## potassium copper gold oxide K2CuAuO4 (Amm2), on the lattice of Rb2CuAuO4
DFT-PBEsol results
lowest zone-centre optic mode frequency (negative when imaginary): 57.38 cm-1